Ni3In7 (space group Im-3m), (110) surface, no spin
functional: r²SCAN
workfunction: 4.15 eV

orthorhombic Y₃Mg₅ (space group Cmmm, No. 65), (221) face
functional: r²SCAN
workfunction: 3.56 eV